Q: What does rev-vdW-DF2 give for atomic F on the Si/Ti-terminated C54-TiSi2(131) surface (a < b < c setting, F coverage 1.4 nm⁻², lowest-energy site)?
A: The maximum relaxation distance of any host atom is 0.20 angstrom and the host deformation energy is 0.16 eV.

Task: estimate the PBEsol + non-self-consistent spin-orbit coupling on rescaled r2SCAN geometries result for a free-standing 0.46 nm thick (10-10) film of IrAl3 (space group P6_3/mmc) (4 atomic planes thick, aluminum outermost on each side) (remark: partly reconstructed from the ideal cut).
Answer: DOS at EF 0.411 states/(eV atom)

Q: What does r2SCAN give for an O vacancy with 2 N in place of 2 O beside it near the interface of amorphous SiO2 on amorphous InGaZnO4 (model 2) (6.6 Å into the amorphous InGaZnO4 from interface 1) (remark: one site in one model; a metastable level in HSE06; the glass itself may hold the carrier; involves a charge at which two N have bonded as N2 or its anion; includes a wider rearrangement of the stack; an unsure charge correction; the same calculation in HSE06 missed its lab check)?
A: The defect level (+5/+4) above EV of a-InGaZnO4 is 1.45 eV and the defect level (+4/+3) above EV of a-InGaZnO4 is 1.46 eV.

Task: estimate the transition-state theory on RPBE//r2SCAN+rVV10 result for the reaction Si-N-H* + AlCl3 → Si-N-AlCl2* + HCl (next cycle's ligand exchange; following N-H* + SiCl4 → N-SiCl3* + HCl and then N-SiCl3* + NH3 → N-SiCl2(NH2)* + HCl and then N-SiCl2(NH2)* + NH3 → N-SiCl(NH2)2* + HCl and then N-SiCl(NH2)2* + NH3 → N-Si(NH2)3* + HCl; the grafted Si is bonded to one NH of the surface) on β-Si3N4(0001) with NH2 at 6.0 × 10¹⁴ cm⁻² and NH at 6.0 × 10¹⁴ cm⁻² (cell area 1.50 nm²) (remark: r2SCAN+rVV10 missed its lab check on barriers).
Answer: log10(k/s⁻¹) from the adsorbed state at 100 °C 1.1, log10(k/s⁻¹) from the adsorbed state at 200 °C 3.5, log10(k/s⁻¹) from the adsorbed state at 300 °C 5.0 and log10(k/s⁻¹) from the adsorbed state at 400 °C 6.1

Q: What does HSE06 give for a pair made of W at the Hf position and a Hf vacancy in ordered Hf0.5Zr0.5O2 (space group Pc) (polar orthorhombic phase, Hf and Zr in alternate (001) planes, charge -1, spin 1/2, about C1 symmetry, nucleus: Zr with 7 O at 2.01 to 2.28 Å, 2.15 Å from the atom with the most spin) (remark: this charge is never the stable one; the isotropic part is numerically unsure by about 3 MHz; the isotropic part lacks core polarization)?
A: The ⁹¹Zr Fermi contact term A_iso is 11.5 MHz.

Task: estimate the transition-state theory on rev-vdW-DF2 with r2SCAN+rVV10's prefactor result for a lone Sb ad-atom directly on TaC(100), with no layer in between (remark: the same calculation in r2SCAN+rVV10 missed its lab check on barriers).
Answer: Γ_hop per path in the easiest direction at 25 °C 0.00077 s⁻¹, Γ_hop per path in the easiest direction at 100 °C 0.85 s⁻¹, Γ_hop per path in the easiest direction at 250 °C 2500 s⁻¹ and Γ_hop per path in the easiest direction at 400 °C 210000 s⁻¹

Task: estimate the r2SCAN result for GaN (wurtzite), Zn content 12.5% and Ge content 12.5% of cation sites (single-domain, fully relaxed Ga36Zn6Ge6N48 supercell, one special quasi-random structure) (remark: not checked against measurements).
Answer: piezoelectric coefficient e33 0.65 C/m2, piezoelectric coefficient e31 -0.39 C/m2, piezoelectric coefficient e15 -0.27 C/m2 and piezoelectric stress constant e31,f of a clamped thin film -0.56 C/m2

Task: estimate the LAK on r2SCAN geometries result for an O atom (bonded to 4 In at 2.08 to 2.51 Å) in amorphous In2O3 (defect-free, quenched sample 6) (remark: such values missed their lab check; a learned potential made the glass).
Answer: oxygen-17 quadrupolar coupling C_Q 2.57 MHz